Computed values

- w-AlN with 12.5% of the cation sites occupied by Mg and 12.5% by Hf (dopants in every other c-plane only), Al36Mg6Hf6N48 supercell, cell relaxed to zero stress, no domain walls: DFT (LDA) (remark: the same calculation in r2SCAN+rVV10 missed its lab check) piezoelectric constant d33 10.8 pm/V, piezoelectric constant d31 -4.3 pm/V, piezoelectric constant d15 -4.1 pm/V, piezoelectric constant d33,f of a clamped film (along c) 6.95 pm/V
- polar o-HfO2 with 6.25% of the cations replaced by Yb and 1.56% of the O sites left vacant as compensation, zero external stress, one Hf30Yb2O63 SQS supercell, one domain, index 1 for the long axis and 3 for the polar axis, pointing along P relative to fluorite: DFT (LDA) (remark: not checked against measurements) piezoelectric constant d33 -2.5 pm/V, piezoelectric constant d31 -0.9 pm/V, piezoelectric constant d32 -2.0 pm/V, piezoelectric constant d15 -1.2 pm/V, piezoelectric constant d24 7.6 pm/V, piezoelectric constant d33,f of a clamped film (along c) -3.45 pm/V